First-principles data

| Formula | Space group | Case | Method | Remark | Result |
|---|---|---|---|---|---|
| decomposition CH3N* → CH2N* + H* over MnP-structured RhSi (011), Si termination, axes b < a < c | - | - | harmonic transition-state theory on r2SCAN+rVV10//rev-vdW-DF2 | the same calculation in rev-vdW-DF2 missed its lab check on barriers | base-10 logarithm of the forward reaction rate constant in s⁻¹ at 200 °C 9.5; base-10 logarithm of the forward reaction rate constant in s⁻¹ at 300 °C 10.0; base-10 logarithm of the forward reaction rate constant in s⁻¹ at 400 °C 10.4; log10(k_rev/s⁻¹) at 300 °C, per site at unit coverages 6.8 |
| hydroxylated monoclinic HfO2(-111) surface (2.3 terminal OH/nm², 2.3 bridging OH/nm²) | - | surface Hf atom (bonded to 6 O, and to O of the adsorbate; 1.6 Å below the adsorbate-free surface's top heavy atom; one of 2 alike) beside the adsorbed product of the step O-H* + Hf(OMe)4 → O-Hf(OMe)3* + MeOH, areal coverage of 0.76 per square nanometer | PBEsol ΔSCF on r2SCAN+rVV10 geometries | its lab check passed, but had no case like this; its calibration, in a metal, may not carry over; the product may have lower forms; less sure for a transition metal in a compound | Hf 4f7/2 BE (vs. E_vac of the adsorbate-free surface, one-point calibration to experiment) 21.13 eV |
| clean (110) surface of InP | - | reaction Zn (adatom) + In (top layer) → Zn (top layer) + In (adatom) (an adatom's exchange into the top layer), 1.47 nm² surface cell | r2SCAN+rVV10 | - | Bader charge of the reacting Zn atom at the transition state 0.54 e; Bader charge of the reacting In atom at the transition state 0.53 e |
| bond scission in a free TiO(OH)2 molecule to form TiO(OH) and OH | - | - | ωB97M-V//ωB97X-D3(BJ) | not checked against measurements; unsure, as CCSD(T) disagrees | bond dissociation energy at 0 K 5.15 eV |
| gaseous GeF(OH) | - | name: fluoro(hydroxo)germanium | B2GP-PLYP-D3(BJ)//ωB97X-D3(BJ) | not checked against measurements | IE_v 11.15 eV; AIE 10.56 eV; electron affinity at the fixed neutral geometry 0.14 eV; adiabatic electron affinity 0.36 eV; anion vertical detachment energy 0.52 eV |
| amorphous InGaZnO4 (cooled at 270 K/ps) | - | O atom (bonded to 2 In and 1 Zn at 1.86 to 2.06 Å), defect-free, quenched sample 4 | LAK on r2SCAN geometries | such values missed their lab check; a learned potential made the glass | ¹⁷O quadrupole coupling constant (C_Q) 4.90 MHz |
| Ir | Fm-3m | Ru migration by the vacancy mechanism, on Ir's site, paired with a vacancy of Ir | PBEsol on r2SCAN geometries | - | local magnetic moment on Ru in the transition state 0.0 μB |
| NH2/H-terminated AlN(10-10), with one NH2 per surface Al and one H per surface N | - | reaction N-AlMe(OiPr)* + H → N-Al(OiPr)* + CH4 (ligand's removal by a hydrogen atom; following N-H* + AlMe2(OiPr) → N-AlMe(OiPr)* + CH4; the grafted Al is bonded to one N and one NH2 of the surface), 0.93 nm² surface cell | transition-state theory on HSE06-D3(BJ)//r2SCAN+rVV10 | not checked against measurements | log rate (base 10, s⁻¹ per free site) with the gas at 1 Torr as the initial state, at 100 °C -7.1; log rate (base 10, s⁻¹ per free site) with the gas at 1 Torr as the initial state, at 200 °C -4.6; log rate (base 10, s⁻¹ per free site) with the gas at 1 Torr as the initial state, at 300 °C -2.9; log rate (base 10, s⁻¹ per free site) with the gas at 1 Torr as the initial state, at 400 °C -1.7 |
| gas-phase dissociative electron attachment e⁻ + SiMe2(SiMe3) → SiMe2 + SiMe3⁻ | - | - | PBE0-D3(BJ)//ωB97X-D3(BJ) | not checked against measurements | thermodynamic energy threshold E_thr at 0 K 1.81 eV |
| SF6 adsorbed on Si(100)-(2×1), with one H on each dimer atom | - | coverage 0.85 per nm², intact | r2SCAN+rVV10 | at best metastable, as a reacted form is lower in r2SCAN+rVV10 | total Bader charge summed over the adsorbate atoms, net of nuclear charge -0.04 e; ΔE_vac on adsorption -0.04 eV |
| antiparallel bilayer of boron phosphide on WS2 midway between AbA Ba and AbA Cb stacking | - | sites labeled bottom to top, uppercase for anions and lowercase for cations, strained to the same lattice parameter | rev-vdW-DF2 in Quantum ESPRESSO on VASP's geometries | not checked against measurements; sensitive to the choice of valence shells | energy relative to AbA Ba stacking -5.30 meV per unit cell |
| polar orthorhombic Hf0.5Zr0.5O2 (space group Pca2_1) with 12.5% of the cations replaced by Y and 12.5% by Ta | - | zero stress, single Hf12Zr12Y4Ta4O64 SQS, homogeneous polarization switching via the tetragonal phase | r²SCAN | not checked against measurements | polarization reversal barrier 39.2 meV per formula unit; energy of the switched state relative to the initial state, with the dopant sites unchanged -3.5 meV per formula unit; P_s along c (ΔP/2) 50.2 μC/cm² |
| CaTl3 | Pm-3m, no. 221 | r2SCAN lattice parameters and atomic positions | HSE06 + Boltzmann transport with a constant mean free path | the same calculation in r2SCAN missed its lab check | normal Hall coefficient at 295 K (low field, negative for n-type conduction) -1.44 ×10⁻¹⁰ m³/C |
| B3C4Lu4 | P-1, no. 2 | r2SCAN-relaxed structure, a < b < c | PBEsol | - | ρλ product (constant mean free path, from the direction-averaged conductivity) 23.7 ×10⁻¹⁶ Ω m² |
| AsNb3Te3 | P6_3/m, no. 176 | r2SCAN lattice parameters and atomic positions | PBEsol | - | mean Fermi velocity v_F 2.75 ×10⁵ m/s |
| non-crystalline In–Ga–Zn oxide with [In]:[Ga]:[Zn] = 1:3:2 | - | O atom (neighbours Zn at 1.85 Å (which has 4 O), Ga at 1.85 Å (4 O), Ga at 1.88 Å (4 O)), no defects, quench #4, broadening = 1 eV, energy calibrated to expt. ZnO peak | LAK with a full core hole on r2SCAN geometries | not checked against measurements; a learned potential made the glass | cross section at the 1st of 2 maxima in the O K-edge NEXAFS spectrum 1.10 Mb; O K-edge XAS intensity at the top of peak 2 of 2 (as a cross section) 0.43 Mb |